Calculated properties

compound & space group & case & theory & remark & result \\
\hline
clean Si(100)-p(2×2) with buckled dimers & - & N atom (bonded to N, and to Si of the surface) of intact adsorbed N2O, areal coverage of 0.85 per square nanometer & PBEsol ΔSCF on r2SCAN+rVV10 geometries & at best metastable, as a reacted form is lower; less sure, as electrons probably drifted into a level that the hole pulls down & N 1s BE (vs. E$_{vac}$ of the adsorbate-free surface, one-point calibration to experiment) 402.55 eV \\
a-InGaZnO (In:Ga:Zn = 2:1:2) & - & O atom (bonded to 1 In, 1 Ga and 1 Zn; 3.21 Å from the defect) at an O vacancy holding one H (charge +1; as H on metal; the missing O was bonded to 1 In, 1 Ga and 1 Zn; nearest metals Ga at 1.8 Å, Zn at 1.9 Å, In at 2.2 Å, In at 3.5 Å and Ga at 3.5 Å) & r²SCAN & not checked against measurements; a learned potential made the glass; without the cell's charged background, about 0.2 eV higher per unit of positive charge; with the core hole its sign may differ & initial-state oxygen 1s core-electron binding energy minus its mean value in the film without defects -0.23 eV; O 1s binding energy shift in the initial-state approximation, relative to the same atom without the defect 0.10 eV \\
2H-WSe2 & P63/mmc & interstitial B & DD-RSH-CAM & a lower state may be missing; a charge may not be stable; this method missed its lab check on levels & zero-phonon transition energy for hole capture by the q = -1 defect 0.80 eV; Franck-Condon shift d$_{FC}$ for capture of a hole by a center of charge -1 0.27 eV; mean phonon energy ħω for hole capture at q = -1 55 meV; classical barrier ΔE$_{b}$ for non-radiative hole capture in the -1 charge state 0.25 eV; peak emission energy E$_{em}$ for hole capture at charge -1 (if radiative) 0.53 eV; full width at half maximum of the emission band at 300 K for hole capture at charge -1 0.33 eV \\
CH$_{4}$(ads) on Mo(111) & - & - & rev-vdW-DF2 & - & adsorption-induced change in zero-point energy 0.02 eV; net QTAIM charge on the adsorbate -0.03 e; work-function difference between the surface with and without the adsorbate, one adsorbate per 1.2 nm² -0.29 eV; top harmonic vibrational frequency of the adsorbed species 3068 cm^-1 \\
monoclinic hafnium(IV) oxide & - & Ti substituting for Hf, charge +1, spin 1/2, about C1 symmetry, nucleus: Hf with 7 O at 2.03 to 2.23 Å, 2.23 Å from the atom with the most spin & r2SCAN on HSE06 geometries & - & Voronoi atomic spin population ρ -0.012 electrons \\
CH3N adsorbed on Si-terminated CoSi2(111) & - & - & rev-vdW-DF2 & - & shortest adsorbate-to-substrate N–Si bond distance 1.70 Å; shortest adsorbate-to-substrate N–Co bond distance 1.87 Å; length of the longest C-H bond within the adsorbed species 1.11 Å; C–N bond length in the adsorbate 1.43 Å \\
reaction RuH$_{2}$Cl$_{2}$(g) + e⁻ → RuHCl$_{2}$⁺(g) + H(g) + 2e⁻ & - & - & r2SCAN-D4//ωB97X-D3(BJ) & not checked against measurements & 0 K thermochemical limit for the reaction 11.99 eV \\
methylated amorphous SiO2 (a model of SiOCH), with 2.8 Si-CH3 and 1.4 OH per nm² & - & reaction O-H* + Ru(dmpd)2 → O-Ru(dmpd)* + Hdmpd (Ru(dmpd)2 = bis(2,4-dimethylpentadienyl)ruthenium), 1.45 nm² cell, gas at 10 Pa & transition-state theory on ωB97M-V//r2SCAN+rVV10 & not checked against measurements; one patch of a glass that a learned potential made; the slab may have a lower form & −k$_{B}$ d ln k$_{des}$/d(1/T) of the gaseous product at 250 °C 1.39 eV; log10[k$_{des}$(product) (s⁻¹)] at 250 °C 6.5 \\
near-interfacial V_O in an amorphous Al$_{2}$O$_{3}$/InGaZnO$_{4}$ bilayer, both layers amorphous & - & 6.4 Å into the amorphous InGaZnO4 from interface 1, total charge 0, reaction: the O vacancy + H2 → 2 H on its cations & r2SCAN+rVV10 & one path at one site in one model; an end point may not be fully relaxed; the path dips below its end; not checked against measurements & energy of the final state with respect to the neutral site plus free H$_{2}$ 0.96 eV \\
a-InGaZnO (In:Ga:Zn = 2:2:1) & - & O atom (bonded to 4 In; 3.94 Å from the defect) at interstitial H (charge -1; as a hydroxyl; nearest metals Zn at 2.6 Å, In at 2.7 Å, In at 2.8 Å, In at 3.0 Å and Ga at 3.2 Å) & r²SCAN & not checked against measurements; a learned potential made the glass; metals trap two of the electrons, and in HSE06 such forms are almost never as stable as charge +1; includes a lasting rearrangement of the glass; without the cell's charged background, about 0.2 eV higher per unit of positive charge; with the core hole its sign may differ & initial-state oxygen 1s core-electron binding energy minus its mean value in the film without defects 0.08 eV; O 1s binding energy shift in the initial-state approximation, relative to the same atom without the defect -0.15 eV \\
CrO2Cl2 adsorbed on hydroxylated α-Al2O3(0001), with 15.3 bridging OH per nm² & - & coverage 0.73 per nm², intact & rev-vdW-DF2//r2SCAN+rVV10 & not checked against measurements; the gap nearly closes, so it's sensitive to the cell and method & adsorption energy E$_{ads}$ (negative = exothermic) -0.47 eV \\
amorphous SiO$_{2}$ with one OH group per six Si atoms (Si$_{36}$O$_{75}$H$_{6}$ model) & - & reaction Si-OH + NH3 → Si-NH2 + H2O of one molecule with one Si-OH bond, breaking one 1.62 Å bond picked to give a low-energy product, where the target Si has 4 bonds to O and the outgoing O has 1 to H and 1 to Si, meeting at 114° & transition-state theory on r2SCAN+rVV10 & not checked against measurements; the glass is a bond-switching model; other bonds change too; the highest of 2 saddles; no tunnelling or back reaction & log10 per-bond rate (s⁻¹, equilibrated with 1 bar of gas, 400 °C) -4.1; log10 per-bond rate (s⁻¹, equilibrated with 1 bar of gas, 900 °C) -0.3 \\